Calculated properties

- tantalum hemicarbide [P-3m1, trigonal], Be in solid solution, element-rich limits at μi = μi(pure element) or where a vacancy formation energy reaches zero, other compounds neglected: optB86b-vdW on r²SCAN geometries (remark: the same calculation in r2SCAN missed its lab check) equilibrium activation energy of diffusion by Ta vacancies, from its most stable site (Ta-rich) 9.59 eV, equilibrium activation energy of diffusion by Ta vacancies, from its most stable site (C-rich) 7.34 eV
- tantalum nitride [P-62m, hexagonal], Mn in solid solution, element-rich limits at μi = μi(pure element) or where a vacancy formation energy reaches zero, other compounds neglected: PBEsol on r²SCAN geometries (remark: the same calculation in r2SCAN missed its lab check; may not be converged with the cell's size; this route is in doubt) equilibrium activation energy of diffusion by Ta vacancies, from its most stable site (Ta-rich) 7.62 eV, equilibrium activation energy of diffusion by Ta vacancies, from its most stable site (N-rich) 4.93 eV
- TaSi2 [P6222], dissolved Nb, rich limits set by the pure elements or spontaneous vacancies, ignoring other compounds: optB86b-vdW on r²SCAN geometries (remark: the same calculation in r2SCAN missed its lab check; this route is in doubt) equilibrium activation energy of diffusion by Ta vacancies, from its most stable site (Ta-rich) 8.46 eV, equilibrium activation energy of diffusion by Ta vacancies, from its most stable site (Si-rich) 7.10 eV